Calculations on an O atom (neighbours Ga at 1.82 Å (which has 4 O), In at 2.10 Å (6 O), In at 2.17 Å (3 O); 2.78 Å from the defect) at an O vacancy holding one H (charge 0; as H on metal; the missing O was bonded to 2 Ga and 1 Zn; nearest metals Zn at 2.1 Å, In at 2.1 Å, In at 2.5 Å, Ga at 3.2 Å and Ga at 3.6 Å) in In-Ga-Zn oxide (amorphous, 2:3:1 metal atomic ratio) with DFT-r2SCAN (remark: a learned potential made the glass; this form is never the stable one in HSE06) yield a site-projected s spin magnetisation (PAW sphere) of 0.007 electrons and a p-orbital spin population in the atom's PAW sphere of 0.050 electrons. With B3LYP-D4/C-PCM, we obtain for the third transition state in the aqueous cleavage of the Si-N bond of Si(OH)3-N(CH3)2 (a cluster model of SiCN) by water (helped by H3PO4) (3 further explicit waters, etchant at 1 mol/L, associative path; at this point: Si-N breaks and H transfer) a Si–N_LG distance (LG: leaving group) of 2.750 Å and an imaginary frequency (absolute value) of 46 cm^-1. With DFT-PBEsol, we obtain for V grown pseudomorphically on Al(100) (remark: the same calculation in r2SCAN+rVV10 missed its lab check on wetting) an energy per atom to add ML 1, referenced to strain-free bulk metal (negative if wetting) of 0.99 eV, a γ(1 ML/substrate) − γ(bare substrate), with μ_metal = E_bulk of 1.96 J/m² and a subsurface burial energy of the first monolayer, per atom (negative if burial is favored) of -1.10 eV. With rev-vdW-DF2, we obtain for the band of the umbrella of SiH3 bonded to Ge (one mode per cell) at the reacting site after the step SiH4(g) → SiH3* + H* (at neighbouring atoms of two dimers in one row (bare Ge and bare Ge)) on bare silicon (001) surface with a 2×1 reconstruction (2.4 nm² per periodic cell) (remark: the product may have lower forms) a harmonic frequency of 821 cm^-1. Calculations on Ba on Ga's site in β-Ga2O3 (space group C2/m) (on the 4i site with 4 O neighbours at a mean 1.85 Å) with DD-RSH-CAM yield a closest barium–oxygen distance, charge state +2 of 2.44 Å, an off-center displacement of Ba (charge state +2) of 1.02 Å, a closest barium–oxygen distance, charge state -1 of 2.30 Å and an off-center displacement of Ba (charge state -1) of 0.08 Å. With r2SCAN with semicore states, we obtain for an In atom (bonded to 6 O at 2.09 to 2.34 Å) in amorphous phase of InGaZnO4 (270 K/ps quench) (non-defective cell, melt-quench realization 6) (remark: such values missed their lab check, which had only other elements; a learned potential made the glass) a quadrupole coupling constant C_Q of ¹¹⁵In of 280 MHz. With PBEsol on HSE06 geometries, we obtain for the point defect O(i) in bixbyite Y2O3 (charge +1, spin 1/2, about C1 symmetry, nucleus: Y with 6 O at 2.16 to 2.32 Å, 2.29 Å from the atom with the most spin) a local spin population from Voronoi analysis of -0.005 electrons. With DFT-r2SCAN, we obtain for the Si(Hf)–O(i) pair in HfZrO4 (space group Pc) (atomically ordered alloy, global-minimum geometry for each charge state q) (remark: not checked against measurements) a relaxation volume at charge +2, Fermi level at the top of the valence band of 9.0 Å³, a charge-state +2 relaxation volume, Fermi level pinned to the conduction band edge of 13.1 Å³, a strain derivative of the defect formation energy, dE_f/dε, for biaxial tension in the (001) plane, q = +2, EF at the VBM of -172 meV/% and a strain sensitivity of the charged-state formation energy at the VBM, q = +2, uniaxial tensile stress along [100], signed per unit tensile strain of -104 meV/%. Calculations on the gas-phase dissociative ionization e⁻ + SnCl2(OMe2) → SnCl2 + Me2O⁺ + 2 e⁻ with ωB97M-V//ωB97X-D3(BJ) (remark: not checked against measurements) yield an Eth (thermochemical, 0 K) of 10.49 eV. With detailed balance with unit sticking on rev-vdW-DF2, we obtain for CH3C(O)CHCCH2 adsorbed on Si-terminated IrSi(011) (axes b < a < c) (remark: this method missed its lab check on binding energies) a common logarithm of the desorption rate coefficient k_des in s⁻¹ at 200 °C of -10.4, a common logarithm of the desorption rate coefficient k_des in s⁻¹ at 300 °C of -5.1 and a common logarithm of the desorption rate coefficient k_des in s⁻¹ at 400 °C of -1.4. With DFT-PBEsol, we obtain for wurtzite Al0.75Sc0.25N with 8.33% La on the cation sublattice ((0001) film, biaxial strain ε = -3%, one quasi-random cation arrangement in an Al32Sc12La4N48 cell) (remark: not checked against measurements) an ε⊥^S (static, E ⊥ c) of 11.37 and a κ33 (static, fixed strain) of 14.33. Calculations on monoclinic (P21/c) HfO2 with Al on 12.5% of the cation sites and compensating vacancies on 3.12% of the O sites (stress-free, one quasi-random Hf28Al4O62 cell) with r2SCAN+rVV10 (remark: not checked against measurements) yield a shortest axis of the pseudocubic unit cell of 5.023 Å, an intermediate axis length of the pseudocubic unit cell of 5.143 Å and a max(apc, bpc, cpc) of 5.202 Å. Calculations on the 18 Ga atoms in In-Ga-Zn oxide (amorphous, 1:1:2 metal atomic ratio) (non-defective cell, melt-quench realization 4) with HSE06 on r2SCAN geometries (remark: such values missed their lab check; a learned potential made the glass) yield a mean absolute ⁷¹Ga NQCC (C_Q) over all Ga nuclei of 15.8 MHz, a mean gallium-71 quadrupolar coupling magnitude C_Q for the 15 atoms with 4 oxygen nearest neighbours of 15.7 MHz and a mean gallium-71 quadrupolar coupling magnitude C_Q for the 3 atoms with 5 oxygen nearest neighbours of 16.3 MHz. Calculations on the second transition state in the aqueous cleavage of the Si-Si bond of SiH2(SiH3)-SiH3 (a cluster model of silicon) by water (helped by NH3) (3 further explicit waters, etchant at 1 mol/L, associative path; at this point: Si-Si breaks) with ωB97M-V/SMD//B3LYP-D4 yield a bond order (Wiberg) of the Si–Si linkage to the departing fragment of 0.47, an IAO-derived charge of the silicon center of 0.68 e and an IAO partial charge of the leaving silicon atom of -0.09 e. Calculations on the reaction Al(C2H5)3* → Al vacancy + Al(C2H5)3(g) at a top Al atom (originally bonded to 5 F) on amorphous AlF3 (a-AlF3) (1.39 nm² slab cell) with r2SCAN+rVV10 (remark: not checked against measurements; a state may be metastable; one site of one small amorphous model) yield a desorption energy of the volatile etch product of 2.25 eV. Calculations on the asymmetric 44.4° grain boundary (1 -11 5)/(-1 -1 1) (Σ21) in bcc Mo with r2SCAN + Landauer transport (remark: this method missed its lab check; a form of nearly equal energy has another resistance) yield an ASR (area-specific resistance) of 0.820 fΩ m², a ⟨R⟩ for electrons impinging from the (1 -11 5) grain of 50.0 %, a ⟨R⟩ for electrons impinging from the (-1 -1 1) grain of 49.7 % and a Landauer conductance divided by cross-sectional area of 0.6081 ×10¹⁵ S/m².